| Formula | Case | Functional | E_f (unrelaxed) [eV] |
|---|---|---|---|
| CaFe2O4-type strontium yttrate | neutral Y vacancy defect, Wyckoff 4c, x = 0.08, y = 0.25, z = 0.39, yttrium-rich | r²SCAN | 14.90 |